Calculated properties

compound & symmetry & case & theory & remark & highest-frequency Γ mode without LO–TO splitting [cm^-1] \\
\hline
SnPbGe2 & Pmc21 & - & HSE12 & without LO-TO splitting & 236 \\
MoW3 & Immm & +2% biaxial strain in the (010) plane & PET-OMat-S (machine-learned potential) & without LO-TO splitting & 233 \\